Calculated properties

Formula	Case	Theory	Remark	Base-10 logarithm of the forward rate per unoccupied site in s⁻¹, from the gas at 1 Torr, 25 °C	Base-10 logarithm of the forward rate per unoccupied site in s⁻¹, from the gas at 1 Torr, 250 °C	Base-10 logarithm of the forward rate per unoccupied site in s⁻¹, from the gas at 1 Torr, 600 °C	log10 of the first-order rate constant in s⁻¹ for reaction of the adsorbed reactant at 25 °C	log10 of the first-order rate constant in s⁻¹ for reaction of the adsorbed reactant at 250 °C
Si(100)(2×1)-H, one H atop each dimer atom	etch step (*Si)2(*SiH)SiH + NH3(g) → (*Si)(*SiH)SiH(NH2) + *SiH (NH3 breaking the Si-Si back bond), simulation cell with a 1.18 nm² cross-section parallel to the surface	transition-state theory on ωB97M-V//r²SCAN+rVV10 with a CCSD(T) cluster correction	r2SCAN+rVV10 missed its lab check on barriers; a higher saddle may lie on the way	-20.7	-10.9	-5.4	-15.3	-3.9